| compound | space group | system | functional | bulk modulus B0 [GPa] |
|---|---|---|---|---|
| Zr2PtIr3Si4 | P-4m2 | on the lattice of Zr2PtNi3Si4 | DFT (PBEsol) | 352 |
| FePd7 | #225 | - | MEAM (force field) | 187 |
| AlCuW | #74 | - | DFT (r2SCAN) | 219 |
| Ge2In4La3 | #12 | - | DFT (PBEsol) | 59 |